formula	system	functional	result
(110)-twinned MnP-type NiSi with Si replaced by C at the twin boundary	solute coverage of 1.47 nm⁻²	r²SCAN	minimum C-Ni internuclear distance 1.87 Å; minimum C-Si internuclear distance 1.91 Å; carbon solute charge by Bader partitioning -1.58 e; solute-induced expansion normal to the boundary (relative to the clean boundary) -0.03 Å
interstitially C-doped Σ5 (210)[001] symmetric tilt GB in CsCl-type NiAl	solute coverage of 1.36 nm⁻²	r²SCAN	minimum C-Ni internuclear distance 2.03 Å; minimum C-Al internuclear distance 2.12 Å; carbon solute charge by Bader partitioning -1.82 e; solute-induced expansion normal to the boundary (relative to the clean boundary) 0.04 Å